Calculated properties

revPBE+D3(BJ) run on gallium(II) sulfide, atomically thin sheet, ΔL/L_0 = +1.6% along the in-plane direction orthogonal to a shortest lattice vector, other dimensions clamped finished: E_vac − E_CBM = 3.70 eV
GGA-PBEsol run on GeAsSe, atomically thin sheet, uniaxially strained in-plane by +1%, normal to a shortest lattice vector finished: E_vac − E_CBM = 3.97 eV
GGA-PBE run on MoWS4, atomically thin sheet finished: E_vac − E_CBM = 4.10 eV
r²SCAN run on W2S3Se, sheet (remark: doubtful) finished: E_vac − E_CBM = 3.92 eV
r²SCAN run on Ba3ICl5, atomically thin sheet (remark: doubtful) finished: E_vac − E_CBM = 1.88 eV
HSE06@PBE run on W3MoSe6Te2, atomically thin sheet, ΔL/L_0 = +2% along the in-plane direction orthogonal to a shortest lattice vector, other dimensions clamped (remark: doubtful) finished: E_vac − E_CBM = 3.13 eV
HSE06@PBE run on SnBrI, atomically thin sheet (remark: doubtful) finished: E_vac − E_CBM = 3.77 eV
r²SCAN run on ZrSSe, atomically thin sheet (remark: doubtful) finished: E_vac − E_CBM = 5.08 eV
GGA-PBE run on Mo3Se5S, atomically thin sheet, isotropic in-plane strain of +0.75% (remark: doubtful) finished: E_vac − E_CBM = 4.16 eV
WC run on hafnium diselenide, atomically thin sheet finished: E_vac − E_CBM = 5.08 eV
GGA-PBEsol run on GaInS2, atomically thin sheet, isotropic in-plane strain of +1.5% (remark: doubtful) finished: E_vac − E_CBM = 4.71 eV
PW91 run on MoWS2Se2, atomically thin sheet, isotropic in-plane strain of +2.25% finished: E_vac − E_CBM = 4.33 eV
HSE06@PBE run on Hf4Se3S5, atomically thin sheet finished: E_vac − E_CBM = 4.80 eV
LDA run on GaAlP2S6, atomically thin sheet finished: E_vac − E_CBM = 3.85 eV
MS2 run on As, sheet finished: E_vac − E_CBM = 3.74 eV
r²SCAN run on Zr2N2ClBr, atomically thin sheet (remark: doubtful) finished: E_vac − E_CBM = 4.54 eV